DFT results

crystal	system	theory	remark	O 1s XPS binding energy shift (initial-state approximation) referenced to the mean of all O sites in the defect-free film [eV]	initial-state O 1s core-level binding energy shift relative to the same atom in the defect-free structure [eV]
Ga-Zn-O in the amorphous phase (Ga:Zn at. ratio 1:1)	O atom (bonded to 2 Ga and 2 Zn; 3.66 Å from the defect) at interstitial H (charge +1; as a hydroxyl; nearest metals Ga at 2.2 Å, Zn at 2.4 Å, Zn at 2.5 Å, Zn at 2.6 Å and Ga at 2.7 Å)	r²SCAN	not checked against measurements; a learned potential made the glass; without the cell's charged background, about 0.2 eV higher per unit of positive charge; with the core hole its sign may differ	-0.24	0.18